Simulation summary

Task: estimate the PBEsol + Boltzmann transport with a constant mean free path result for AlY$_{2}$Ge$_{3}$ (Pnma) (r2SCAN-relaxed structure, b < a < c) (remark: not checked against measurements).
Answer: three-axis average of the transverse orbital MR at a field-mean free path product of 100 T nm 2.9 %, three-axis average of the transverse orbital MR at a field-mean free path product of 1000 T nm 57 %, longitudinal orbital MR (three-axis average, field × mean free path = 100 T nm) 1.3 % and longitudinal orbital MR (three-axis average, field × mean free path = 1000 T nm) 22 %

Task: estimate the PBEsol + transition-state theory with r2SCAN vibrations result for MoAl$_{5}$ (R$\bar{3}$c) (exactly stoichiometric) (remark: the same calculation in r2SCAN missed its lab check on diffusion in compounds; a lower path may exist).
Answer: Arrhenius activation energy of the c-axis mass-transport diffusion coefficient of Al (not the tracer coefficient) at 300 °C 1.54 eV, log10 D_Al (cm²/s) at 100 °C, ∥ c, net transport, not tracer -22.5, log10 D_Al (cm²/s) at 300 °C, ∥ c, net transport, not tracer -15.2 and log10 D_Al (cm²/s) at 400 °C, ∥ c, net transport, not tracer -13.2

Task: estimate the optB88-vdW//rev-vdW-DF2 result for Ta(cyclo[CCHCHCHCH]) adsorbed on Si-terminated TaSi2(10-12) (remark: the same calculation in rev-vdW-DF2 missed its lab check).
Answer: reaction energy of formation from solid tantalum, gaseous CH$_{4}$ and gaseous H$_{2}$ 4.24 eV

Task: estimate the r2SCAN ΔSCF on r2SCAN+rVV10 geometries result for a Cl atom (in ClMoO2; bonded to Mo) of the adsorbed product of the step Ge-H* + MoO2Cl2 → Ge-MoO2Cl* + HCl on (2×1)-reconstructed Ge(100) surface with each dimer atom capped by one H (adsorbed at a surface density of 0.78 × 10¹⁴ per cm²) (remark: its lab check passed, but had no case like this; the product may have lower forms; less sure, as electrons probably drifted into a level that the hole pulls down).
Answer: Cl 2p3/2 BE (vs. E$_{vac}$ of the adsorbate-free surface, one-point calibration to experiment) 203.79 eV

Q: What does LC-ωPBE-D3(BJ)/SMD//B3LYP-D4 give for the aqueous cleavage of the Si-O bond of Si(OH)3-OSi(OH)3 (a cluster model of SiO2) by HF2⁻ (1 further explicit water, etchant at 1 mol/L, associative path) (remark: this method missed its lab check; with so few waters the separated reactants lie too high, so the etchant seems too reactive)?
A: The ΔG‡ at 25 °C (maximum rise in G from the reactants or any prior minimum) is 39.3 kJ mol⁻¹ and the per-bond log10 TST rate (rate in s⁻¹) for 1 M etchant at T = 25 °C is 5.9.

Task: estimate the r2SCAN result for a Ga atom (with a share of the trapped electrons; neighbours O at 1.86, 1.89 and 1.91 Å; nearest metal Ga at 2.53 Å; 1.38 Å from the defect) at an O vacancy (charge 0; the missing O was bonded to 2 Ga and 1 Zn; nearest metals Ga at 1.4 Å, Ga at 1.5 Å, Zn at 2.8 Å, In at 2.9 Å and In at 3.4 Å) in a-InGaZnO$_{4}$ (remark: not checked against measurements; a learned potential made the glass; includes a lasting rearrangement of the glass; with the core hole its sign may differ).
Answer: initial-state Ga 1s core-level binding energy shift relative to the Ga average in the defect-free film -0.04 eV and initial-state Ga 1s core-level binding energy shift relative to the same atom in the defect-free structure 0.33 eV

Task: estimate the ωB97M-V without VV10//ωB97X-D3(BJ) result for gaseous IrS3 (name: iridium trisulfide) (remark: spin-contaminated).
Answer: electric dipole moment 0.60 D

Q: What does LAK on r2SCAN geometries give for beta-Ga$_{2}$O$_{3}$ (C2/m) containing 1.6×10²¹ scandium atoms per cubic centimeter in place of 4.17% of its gallium atoms (dopants: neutral and periodic, site neighbors: 6 O, lattice: undoped r2SCAN, site symmetry: m, SOC: off) (remark: not checked against measurements)?
A: The number of free carriers per dopant atom in the host bands is 0.00.